Computed values

When polar Pca2₁ HfO₂ with cation-site fractions of 12.5% Y and 12.5% Nb (stress-free, one quasi-random Hf24Y4Nb4O64 cell, lowest unconstrained path found for polarization reversal in 32 formula units) is calculated with DFT-r2SCAN (remark: not checked against measurements), the ferroelectric switching barrier is 32.0 meV per formula unit.